First-principles data

Compound  Space group  System  Functional  Remark  Result  experiment
β-Sn3N4  -  -  DFT (PBEsol)  -  volume 16.6 Å³ per atom  -
beta-Y2Si2O7 (110)  -  thickness t = 16.1 Å  r2SCAN+rVV10  -  surface energy 1.28 J/m²  -
Sc2Pb intermetallic  No. 194  (10-10) surface plane, thickness t = 13.3 Å  DFT-LDA  -  density of states within about 0.2 eV of the Fermi level 1.607 states/eV per atom  -
hafnium niobium chromium nitride (HfNbCrN3)  No. 156  oxygen-for-nitrogen substitution (next to 3 Hf and 3 Nb), 1/12 substitution  hybrid DFT (HSE06)  doubtful: the cells may differ in a second way, such as a distortion that only some of them made, so their differences needn't come from the stated change  net spin moment of the cell 9.371 μB; largest spin moment on one atom 2.386 μB  -
wurtzite ZnO (10-10)  -  thickness t = 11.2 Å  PBE+D3(BJ)  doubtful: it includes the strain energy of another functional's geometry  surface energy 1.20 J/m²  -
SnRbCsBr4Cl2  No. 119  -  DFT-LDA  -  theoretical band gap 0.99 eV  -
yttrium scandium nitride (YSc2N3)  No. 123  -  vdW-DF-C09  doubtful: it includes the strain energy of another functional's geometry  energy of formation -2.30 eV per atom  -
magnesium chloride (MgCl2)  -  2D slab  r2SCAN+D3(BJ)  -  electron affinity 1.54 eV  -
NiAs-type AlAs (11-20)  No. 194  thickness t = 9.4 Å  SCAN  doubtful: it includes the strain energy of another functional's geometry  surface energy 0.83 J/m²  -
Li4AgInSn2 intermetallic  No. 166  mercury-for-silver substitution, 1/4 substitution  DFT (PBEsol)  -  density of states within about 0.4 eV of the Fermi level 0.278 states/eV per atom  -
nickel boride (Ni2B)  No. 140  -  DFT (PBE)  doubtful: it includes the strain energy of another functional's geometry  energy of formation -0.28 eV per atom  formation enthalpy = -63.8 kJ/mol (tetragonal, 298 K)
strontium ruthenium niobium oxide (Sr2RuNbO6)  No. 87  neutral vacant strontium site, 30-atom supercell, referenced to the pure elements  DFT (PBE)  -  defect formation energy 4.63 eV  -
zinc-blende CdTe (110)  No. 216  thickness t = 6.8 Å  DFT (PBE)  -  theoretical band gap 1.47 eV  bulk CdTe (F-43m): band gap = 1.47 eV (300 K)
Mo2Nb2S3Se2Te3  No. 6  -  PBE+D3(BJ)  -  energy of formation -0.74 eV per atom  -
anti-Ruddlesden–Popper Bi2Ca4O (100)  -  thickness t = 7.1 Å  MACE-MPA-0+D3(BJ) (machine-learned potential)  -  surface energy 0.97 J/m²  -
Ag3Cu3Sn2 intermetallic  No. 6  -  PBE+D3  -  density of states within about 0.4 eV of the Fermi level 0.241 states/eV per atom  -